LaGa3O6 in C2/c, #15, wavelength: 213, thickness: 1200, diameter: 40, bias: 3, gap: HSE06, bands: semilocal / HSE06, with r2SCAN's spin-orbit correction / calculated bandgap of the photodiode absorber 4.63 eV
ZrW2O8 in C2/c, wavelength: 193, thickness: 1200, diameter: 40, bias: 3, gap: HSE06, bands: semilocal / HSE06, with r2SCAN's spin-orbit correction / calculated bandgap of the photodiode absorber 5.06 eV